Formula & Case & Method & Remark & As 3d chemical shift relative to the same atom in the absence of the defect [eV] \\
\hline
cation-terminated In₀.₅Ga₀.₅As(001)/Al₂O₃ heterostructure & As atom (bonded to 1 Si at 2.41 Å, 1 Ga at 2.61 Å and 2 In at 2.67 to 2.73 Å; bonded to the added Si; 1.9 Å into the In0.5Ga0.5As from the interface) at a Ga dangling bond (backed by two As and one O) with Si in place of the Ga (charge +2; 0.9 Å into the In0.5Ga0.5As from the interface) in a stack & HSE06 ΔSCF & atoms' shifts narrowly missed their lab check; one small model of the interface; the alloy is an ordered stand-in; includes a wider rearrangement of the stack; the defect has rebonded away from its first site & 1.04 \\